formula & system & method & remark & result \\
\hline
Ti(0001)-supported Ni2 cluster & lowest flat-lying form & GGA-PBEsol & the program warned about an electronic state; the slab's magnetism may be an artefact & shortest Ni-Ni distance in the cluster 2.49 Å; nearest-neighbor distance to a surface Ti atom 2.29 Å; cluster net spin magnetic moment from Hirshfeld analysis 0.0 Bohr magnetons; E_adh (vs. isolated cluster at its as-adsorbed geometry, positive if bound) 8.83 eV \\
Ni 5-atom cluster on α-cristobalite SiO2(101) with 4.9 F per square nanometre & lowest flat-lying form & r2SCAN+rVV10 & a lower flat form between the capping groups may have been missed & shortest Ni-Ni distance in the cluster 2.21 Å; nearest-neighbor distance to a surface F atom 2.24 Å; net Bader charge of the cluster 0.13 e; cluster net spin magnetic moment from Hirshfeld analysis 5.8 Bohr magnetons; E_adh (vs. isolated cluster at its as-adsorbed geometry, positive if bound) 0.74 eV \\
a 6-atom Ni cluster on Co(0001) & lowest flat-lying form & RPBE & - & shortest Ni-Ni distance in the cluster 2.45 Å; nearest-neighbor distance to a surface Co atom 2.37 Å; net Bader charge of the cluster -0.33 e; cluster net spin magnetic moment from Hirshfeld analysis 5.1 Bohr magnetons; E_adh (vs. isolated cluster at its as-adsorbed geometry, positive if bound) 10.43 eV \\
Ni_6 supported on CH3-passivated Si(111), every top-layer Si atom capped by a single CH3 & lowest flat-lying form & r2SCAN+rVV10 & may include a change of the surface itself; an atom lies within the surface; the flat form isn't level & shortest Ni-Ni distance in the cluster 2.54 Å; nearest-neighbor distance to a surface H atom 1.72 Å; net Bader charge of the cluster -1.88 e; cluster net spin magnetic moment from Hirshfeld analysis 0.0 Bohr magnetons; E_adh (vs. isolated cluster at its as-adsorbed geometry, positive if bound) 14.75 eV \\